Computed values

We ran rev-vdW-DF2 on the reaction Rh(acac)(cod)* → Rh(acac)* + cod* on Rh(111) precovered with 5.1 O per nm² (1.57 nm² cell, acac: acetylacetonate, cod: 1,5-cyclooctadiene) (remark: this method missed its lab check on clean surfaces' barriers; the barrier may be far too high, as the path may not begin at the reactant's lowest pose; any barrier to entering the layer is left out; only an estimate, as no saddle converged) and found that its E_TS relative to the gas-phase reactant is 0.13 eV.

We ran HSE06 band edges on the r2SCAN+rVV10 line-up on a polar Pca2_1 ZrO2(001) slab between the (110) faces of two tungsten electrodes shorted together (8 cation planes thick, bcc W strained to fit the film, abrupt single-domain model, polarization counted from cubic fluorite, with 1 O removed for each outermost cation at its top interface, polarized toward the top interface) (remark: this method missed its lab check) and found that its electron barrier Φ_e at the interface with negative bound polarization charge is 1.79 eV, its n-type SBH (polarization into the interface) is 0.90 eV, its hole barrier height for polarization directed away from the interface is 3.77 eV and its hole SBH at the interface on the head side of the polarization vector is 4.66 eV.

We ran r²SCAN on an O atom (bonded to 2 In, 1 Ga and 1 Zn; 2.84 Å from the defect) at interstitial H (charge -1; as H on metal; nearest metals Zn at 1.6 Å, In at 2.0 Å, In at 2.7 Å, Ga at 3.1 Å and In at 3.4 Å) in a-In–Ga–Zn–O with cation ratio In:Ga:Zn = 3:1:1 (remark: such values missed their lab check; a learned potential made the glass; usually not the lowest form at this charge) and found that its ¹⁷O quadrupole coupling constant (C_Q) is -3.46 MHz and its asymmetry parameter η of the electric field gradient tensor is 0.41.

When an O atom (bonded to 4 Zn; 3.89 Å from the defect) at interstitial H (charge -1; as H on metal; nearest metals Zn at 1.6 Å, Zn at 1.7 Å, Zn at 3.1 Å, Zn at 3.5 Å and Ga at 3.5 Å) in amorphous Ga-Zn-O with Ga:Zn = 1:5 is calculated with r²SCAN (remark: not checked against measurements; a learned potential made the glass; usually not the lowest form at this charge; includes a lasting rearrangement of the glass; without the cell's charged background, about 0.2 eV higher per unit of positive charge; with the core hole its sign may differ), the O 1s binding energy shift in the initial-state approximation, relative to the O mean in the pristine film is -0.29 eV and the O 1s binding energy shift without final-state effects, relative to the same atom in the absence of the defect is 0.02 eV.

We ran r2SCAN+rVV10 on rescaled rev-vdW-DF2 geometries on interstitial N beneath the Si-terminated (011) surface of MnP-type RhSi (axis convention b < a < c, 10.1 N atoms per nm² (8 per cell), most weakly bound atom in the most stable subsurface site at 2.15–4.3 Å, other atoms of the layer left on the surface) (remark: the same calculation in rev-vdW-DF2 missed its lab check on pure metals; a whole plane shifted sideways, so it may depend on the slab's size; metastable, as a structure with a displaced host atom lies lower; reference state: metastable, as a structure with a displaced host atom lies over 1 eV lower) and found that its energy relative to the adsorbed state N* is 1.45 eV.

We ran r2SCAN+rVV10 on tetragonal (P42/nmc) HfO2 co-doped with La on 12.5% and Si on 6.25% of the cation sites, with compensating vacancies on 3.12% of the O sites (cell and ions relaxed to zero stress, single Hf26La4Si2O62 SQS cell) (remark: not checked against measurements; the tetragonal cell is distorted, and is tetragonal only on average) and found that its pseudocubic short-axis length is 5.122 Å, its intermediate pseudocubic lattice parameter is 5.169 Å and its longest pseudocubic axis is 5.176 Å.

We ran LC-ωPBE on unsaturated Si bond on an Si atom bonded to one Ge, one O and one Si near the interface of HfO2/SiO2 on Si0.75Ge0.25(001) with the in-plane lattice constant of Si (0.6 Å into the Si0.75Ge0.25 from interface 1, the upper (001) face of Si0.75Ge0.25 against SiO2, total charge 0, reaction: Si• + H2O → Si-OH + H) (remark: one path at one site in one model; the released atom ends up bonded, not free; an end point may not be fully relaxed; the path dips below its end; the products have a lower arrangement; not checked against measurements) and found that its barrier height for the reverse reaction is 0.79 eV.

We ran r2SCAN ΔSCF on r2SCAN+rVV10 geometries on a Zn atom (in C2H5Zn; bonded to C, and to 2 O of the surface) of the adsorbed product of the step ZnEt2 → ZnEt* + Et* on TiO2(110) (rutile, clean surface) (adsorption density 0.87 nm⁻²) (remark: not checked against measurements; the product may have lower forms) and found that its ΔE_B(Zn 2p3/2) relative to Zn bonded to 2 C in gas-phase DEZ is -0.70 eV, its initial-state part of the Zn 2p3/2 shift (relative to Zn bonded to 2 C in gaseous ZnEt2) is 0.59 eV and its final-state (screening) part of the Zn 2p3/2 shift (relative to Zn bonded to 2 C in gaseous ZnEt2) is -1.29 eV.

When an F atom (in F3Si; bonded to Si; one of 2 alike) of reacted SiF4 (split into F3Si (on Ga and O) and F (on Ga)) on pristine (010) facet of β-phase Ga2O3 (adsorption density 0.73 nm⁻²) is calculated with r2SCAN on r2SCAN+rVV10 geometries (remark: the surface is metastable, as it has a lower form; other products may be lower), the ground-state partial charge on F from Bader analysis is -0.82 e, the F Bader charge (core-hole state, incl. hole charge) is 0.01 e, the increase in the adsorbate's Bader electron population with the core hole (an overestimate of the charge transfer) is 0.15 and the spread of initial-state F 1s binding-energy shifts over like sites (maximum minus minimum) is 0.07 eV.

When a near-interface As dangling-bond trap with Al, Ga and In back bonds (one of each) for Al2O3 on As-terminated In0.5Ga0.5As(001) (1.0 Å into the In0.5Ga0.5As from interface 2, the lower As-terminated (001) face of In0.5Ga0.5As against Al2O3, total charge 0, reaction: As• + H2S → As-SH + H) is calculated with r2SCAN+rVV10 (remark: one path at one site in one model; the released atom ends up bonded, not free; an end point may not be fully relaxed; more than one step, with one saddle converged; the path dips below its end; HSE06 and r2SCAN have different tops; not checked against measurements), the barrier height for the reverse reaction is 0.48 eV.

We ran rev-vdW-DF2 on SiH4(ads) → SiH3(ads) + H(ads) on Si-terminated NiSi2(111), CO-precovered at 7.8 nm⁻² (slab area 1.15 × 10⁻¹⁴ cm² per cell) (remark: this method missed its lab check on clean surfaces' barriers; the layer has a lower arrangement that the search missed; counts from the reactant's rearranged layer; the top may be too high, as its layer is in a higher form than the reactant's; the layer is metastable; only an estimate, as no saddle converged; it binds differently on the clean surface) and found that its change in transition-state energy from the clean surface, with both energies relative to the gas is -0.30 eV.

We ran RPBE on rescaled r2SCAN geometries on an added fluorine atom in amorphous WN (in one cell, at the highest saddle of the easiest endless path, with nearby atoms W 1.99, W 2.13, W 2.14, N 2.26, N 2.27 Å away, without zero-point energy) (remark: not checked against measurements; a cell of the glass isn't fully settled; the settled glass's own saddles weren't calculated, which makes the barrier unsure; for H in metallic glasses such barriers are mostly above the measured ones; a learned potential made the glass) and found that its per-atom permeation barrier relative to gaseous F2 is 0.29 eV.

When a C-for-O substitution adjacent to a Ti-for-Hf substitution in HfO2 (hafnium(IV) oxide) (Pca21) (charge -1, spin 1/2, on the O site with 3 Hf at a mean 2.10 Å, about C1 symmetry, nucleus: O with 4 Hf at 2.13 to 2.25 Å, 2.86 Å from the atom with the most spin) is calculated with HSE06 (remark: this charge is never the stable one; the electron may be partly the host's own), the N_p↑ − N_p↓ in the atom's PAW sphere is 0.014 electrons.

We ran r2SCAN+rVV10 on the band of the Si-N stretch of NH2 bonded to Hf and Si (the higher in wavenumber of 2 such; 3 modes per cell) at the reacting site after the step N-H* + HfBr4 → N-HfBr3* + HBr on β-Si3N4(0001) with 6.0 NH2 and 6.0 NH per nm² (1.5 nm² cell) (remark: such values missed their lab check in r2SCAN+rVV10; the product may have lower forms) and found that its harmonic wavenumber of the lowest mode in the band is 786 cm-1, its harmonic wave number of the uppermost mode in the band is 840 cm-1, its harmonic vibrational frequency for an electric field normal to the surface is 828 cm-1 and its harmonic wavenumber for an electric field parallel to the surface is 814 cm-1.

We ran r2SCAN+rVV10 on the reaction Si-O + CH3OH → Si-OCH3 + H-O of one molecule with one Si-O bond in H-free amorphous silicon oxycarbide with 9 at.% C (Si42C10O64 model) (scissile bond 1.68 Å, one site picked for low product energy, Si reaction center bound to 3 O and 1 C, departing O bound to 2 Si at 125° from the scissile bond) (remark: not checked against measurements; the glass is a bond-switching model) and found that its encounter complex energy relative to the infinitely separated molecule and glass is -0.65 eV.

We ran HSE06 on a Si dangling bond backed by two Si and one O, with the dangling-bond Si swapped for Sb, near the HfO2 interface on Si(001) (depth 0.6 Å in the Si, lower (001) face against HfO2, interface 2) (remark: one site in one model) and found that its total spin magnetisation in charge state 0 is 0.00 μ_B, its minimum bond length at the Sb atom (Sb–O bond), charge state 0 is 1.975 Å and its intrinsic atomic orbital charge, Sb atom, q = 0 is 0.61 e.

We ran rev-vdW-DF2 on the reaction Ru(dmbd)(CO)3* + O* → Ru(CH3C(CH2)C(CH2)CH2)(CO)3* + OH* on Ru(10-15) precovered with 5.9 O per nm² (1.69 nm² cell, dmbd: 2,3-dimethylbutadiene) (remark: this method missed its lab check on clean surfaces' barriers; the search may have missed a lower arrangement of the layer) and found that its activation energy relative to the separately adsorbed reactants is 1.53 eV.

We ran PBE0-D3(BJ)/SMD//B3LYP-D4 on the combined attack of HF and H3O⁺ on a Si(OH)3-OSi(OSiH3)3 cluster representing SiO2 with Si–O bond rupture in aqueous medium (microsolvated by 3 additional H2O, c(preassociated etchant) = 1 mol/L, associative path) (remark: this method missed its lab check) and found that its Gibbs free energy barrier at 25 °C (largest rise from the reactants or any preceding minimum) is 61.9 kJ/mol and its per-bond log10 TST rate (rate in s⁻¹) for 1 M preassociated etchant at T = 25 °C is 1.9.

We ran HSE06 on r2SCAN+rVV10 geometries on cubic rocksalt (B1) AlN with lithium and silicon substituting 12.5% and 25% of the cations, respectively (cell and ions relaxed to zero stress, single Al30Si12Li6N48 SQS cell) (remark: not checked against measurements) and found that its valence band offset relative to the wurtzite phase (anion-aligned) is -0.36 eV and its lowest unoccupied level relative to that of the wurtzite phase, aligned at the anions is 0.31 eV.

We ran DD-PBE0 on r2SCAN geometries on an added Y atom in a-Si:H (H content 10 at.%) (charge state 0, averaged over the lowest-energy site in each cell) (remark: not checked against measurements; a learned potential made the glass; charge or spin leaves the guest in some cells; an electronic state is unsure; the glass settled further in some cells) and found that its formation energy with μ_Y set to the energy of an isolated Y atom is -5.03 eV.

When the protonolysis reaction MoF5 + (CH3)2NNH2 → Mo(CH3N(CH3)NH)F4 + HF in the gas phase is calculated with transition-state theory with Eckart tunneling on ωB97M-V//ωB97X-D3(BJ) (remark: this method missed its lab check on rates; overstated, as the saddle lies below the reactants), the log10(k_∞/k_coll) at 100 °C is 0.0, the log10(k_∞/k_coll) at 200 °C is -0.3, the log10(k_∞/k_coll) at 300 °C is -1.2 and the log10(k_∞/k_coll) at 400 °C is -2.0.

When the ligand transfer F* + Al(CH3)3 → CH3* + AlF(CH3)2, which hands CH3 to a top Al atom (originally bonded to 3 O and 3 F; already with 2 CH3 in place of as many F) on α-Al2O3(0001) slab with a fluorinated surface holding 15.3 F per nm² (periodic surface cell, 1.37 nm² in area) is calculated with ωB97M-V//r2SCAN+rVV10 (remark: r2SCAN+rVV10 missed its lab check on barriers; a lower path may exist; a surface atom is also pulled from its site; other bonds change too; the saddle may be that of another motion), the activation energy from the adsorbed state is 1.22 eV, the saddle-point energy relative to the separated reactants is 0.71 eV, the reverse barrier height referenced to an intermediate is 0.66 eV and the overall activation barrier including product desorption (maximum energy increase from any state to a subsequent one) is 2.10 eV.

When cubic rocksalt (B1) Al0.75Sc0.25N with calcium and silicon substituting 2.08% and 2.08% of the cations, respectively (cell and ions relaxed to zero stress, single Al34Sc12SiCaN48 SQS cell) is calculated with r²SCAN (remark: the same calculation in r2SCAN+rVV10 missed its lab check), the ΔE relative to wurtzite is 227.0 meV per formula unit.

We ran HSE06 on r2SCAN geometries on an In atom (bonded to 5 O; to 6 O without the defect; 2.36 Å from the defect) at interstitial H (charge -1; as a hydroxyl; nearest metals Zn at 2.2 Å, In at 2.4 Å, In at 2.6 Å, Zn at 2.7 Å and Zn at 2.8 Å) in amorphous In-Ga-Zn oxide (In:Ga:Zn = 2:1:3) (remark: such values missed their lab check, which had only other elements; a learned potential made the glass; it may ionize in a larger cell; metals trap two of the electrons, and in HSE06 such forms are almost never as stable as charge +1) and found that its ¹¹⁵In NMR quadrupolar coupling parameter C_Q is -139 MHz.

We ran PBEsol on diffusion of the Ru vacancy along the coincidence interface of RuAl(110) with Ti-terminated TiN(111) (matched at 13:21 surface cells, rotated by 11.3°, TiN strained by 1.7% and -1.2%) (remark: the same calculation in r2SCAN missed its lab check; an idealized interface) and found that its defect segregation energy, E_seg, from the RuAl bulk to the boundary (negative for attraction) is -0.38 eV.

When the germanium–oxygen pair, where germanium replaces silicon and oxygen is displaced from the center of a vacant nickel site, in NiSi (nickel monosilicide) (Pnma) (MnP-type lattice, 96-site simulation cell, pair at r = 4.56 Å, nominal site separation 3.48 Å, coordination shells share no host atoms, 3 Si around O) is calculated with r²SCAN, the shortest oxygen-silicon distance is 1.74 Å and the displacement of O from the ideal lattice site is 1.14 Å.

We ran ωB97M-V//ωB97X-D3(BJ) on the gas-phase protolysis NbH3Cp2 + CH3OH → NbH3(CH3O)Cp + CpH and found that its Eckart transmission coefficient for the highest-energy transition state at 100 °C is 2.2, its Eckart transmission coefficient for the highest-energy transition state at 200 °C is 1.6, its Eckart transmission coefficient for the highest-energy transition state at 300 °C is 1.4 and its Eckart transmission coefficient for the highest-energy transition state at 400 °C is 1.3.

We ran TASK on r2SCAN geometries on Si3Ge (space group P-4m2) in which V replaces 6.25% of the Ge atoms (7.5×10²⁰ cm⁻³) (ordered-alloy model without spin-orbit coupling, periodic arrangement of neutral dopant atoms, undoped bulk r2SCAN cell dimensions) (remark: not checked against measurements) and found that its total magnetic moment per dopant is 1.13 μ_B, its site-projected magnetic moment of V is 1.59 μ_B and its moment carried by the atoms neighbouring vanadium is -0.24 μ_B.

When Al on Ga's site near the interface of amorphous Al2O3 on β-Ga2O3(-201) (2.3 Å on the β-Ga2O3 side of interface 1) is calculated with TASK (remark: one site in one model; shallow levels aren't counted), the stable charge across the gap of β-Ga2O3 is 0.00 e.

When the aqueous Ga(OH)2(H2O)-NHGa(OH)2(H2O) + H2PO4⁻ reaction (Ga–N cleavage, GaN cluster model) (3 extra explicit H2O, [etchant] = 1 M, incoming ligand coordinates to the metal first) is calculated with ωB97M-V/C-PCM//B3LYP-D4 (remark: this method missed its lab check; includes the metal's uptake of water; the metal may hold too few waters; forms with a further bridge, which can be much lower, were left out), the relative Gibbs energy of TS1 (Ga-O formation, 25 °C, separated reactants taken as zero) is -13.5 kJ/mol.

We ran r2SCAN+rVV10 on a polar o-phase (Pca21) Hf0.5Zr0.5O2 (111) layer between two grounded Pt (111) contacts (6 cation planes thick, ordered alloy, fcc Pt strained to fit the film, abrupt single-domain model, polarization counted from cubic fluorite, with Y in place of all the outermost cations and 1/2 O removed for each outermost cation at its top interface, polarized away from the top interface) (remark: not checked against measurements) and found that its out-of-plane electric field in the film (negative when opposite to the polarization) is -6.5 MV/cm.

We ran r2SCAN+rVV10 on tetragonal (P42/nmc) HfO2 with Y on 3.12% of the cation sites and P on 3.12% of the cation sites (stress-free, one quasi-random Hf30YPO64 cell) (remark: not checked against measurements) and found that its pseudocubic short-axis length is 5.059 Å, its intermediate pseudocubic lattice parameter is 5.062 Å and its longest pseudocubic axis is 5.178 Å.